Simulation summary

ordered Mg0.5Zn0.5F2 [No. 65], (100) surface, 13.4 Å thick; GGA-PBE; mean nearest-neighbour (NN) spacing 1.998 Å; geometric slab thickness excluding atomic radii 12.73 Å; shortest interatomic distance 1.914 Å
rutile-type iridium dioxide, (100) surface, 9.0 Å thick; GGA-PBEsol; mean nearest-neighbour (NN) spacing 1.946 Å; geometric slab thickness excluding atomic radii 8.676 Å; shortest interatomic distance 1.934 Å
ordered Sn0.5Si0.5C [No. 160], (11-20) surface, 8.4 Å thick; GGA-PBE; mean nearest-neighbour (NN) spacing 1.927 Å; geometric slab thickness excluding atomic radii 7.200 Å; shortest interatomic distance 1.815 Å
Ga5InTe6 [No. 8], nanosheet, 2L; r2SCAN+D3(BJ); mean nearest-neighbour (NN) spacing 2.575 Å; thickness between the outermost atoms 13.62 Å; average layer-to-layer distance 8.578 Å
LiNbO3 (LN), (10-11)-oriented slab, ~9 Å thick, outermost O replaced by Se; GGA-PBE; mean nearest-neighbour (NN) spacing 1.966 Å; thickness between the outermost atoms 9.578 Å; nearest-neighbor distance between a substituted site and the rest of the film 2.362 Å
1T-TiSSe [P3m1], sheet, 2 layers; rVV10; mean nearest-neighbour (NN) spacing 2.486 Å; thickness between the outermost atoms 8.957 Å; average layer-to-layer distance 5.975 Å
inverse Heusler AlCoMn2, (110) surface, 8.0 Å thick; GGA-PBEsol (remark: doubtful); mean nearest-neighbour (NN) spacing 2.380 Å; geometric slab thickness excluding atomic radii 6.286 Å; shortest interatomic distance 2.292 Å
ordered TaAs0.5P0.5 [No. 44], (010) surface, 3.4 Å thick; GGA-PBE; mean nearest-neighbour (NN) spacing 2.465 Å; geometric slab thickness excluding atomic radii 4.816 Å; shortest interatomic distance 2.428 Å
rutile HfO2 [P42/mnm], (100) surface, 7.3 Å film; GGA-PBE; mean nearest-neighbour (NN) spacing 2.024 Å; geometric slab thickness excluding atomic radii 6.863 Å; shortest interatomic distance 1.998 Å
Cu3InO2 [No. 166], (0001) surface, 6.5 Å thick; GGA-PBEsol; mean nearest-neighbour (NN) spacing 1.916 Å; geometric slab thickness excluding atomic radii 4.112 Å; shortest interatomic distance 1.823 Å
Ga2Ca [No. 194], (10-10) surface, 7.7 Å thick; r²SCAN; mean nearest-neighbour (NN) spacing 2.822 Å; geometric slab thickness excluding atomic radii 6.595 Å; shortest interatomic distance 2.682 Å
ordered NiAs0.5Sb0.5 [No. 187], (11-20) surface, 3.8 Å thick; GGA-PBEsol; mean nearest-neighbour (NN) spacing 2.340 Å; geometric slab thickness excluding atomic radii 2.727 Å; shortest interatomic distance 2.293 Å
AuCa3 [No. 62], (100) surface, 7.8 Å thick; GGA-PBEsol; mean nearest-neighbour (NN) spacing 3.064 Å; geometric slab thickness excluding atomic radii 6.096 Å; shortest interatomic distance 3.027 Å
VCrP2Se8 [C2], sheet, 1 layer; r2SCAN+rVV10; mean nearest-neighbour (NN) spacing 2.262 Å; thickness between the outermost atoms 3.975 Å; cell parameter a 7.670 Å; b 11.48 Å
Mg (magnesium metal) [No. 225], (001) surface, 15.8 Å thick; GGA-PBE; mean nearest-neighbour (NN) spacing 3.169 Å; geometric slab thickness excluding atomic radii 13.35 Å; shortest interatomic distance 3.166 Å
rock-salt tin antimonide, (001) surface, 12.2 Å thick; GGA-PBEsol; mean nearest-neighbour (NN) spacing 2.953 Å; geometric slab thickness excluding atomic radii 9.918 Å; shortest interatomic distance 2.945 Å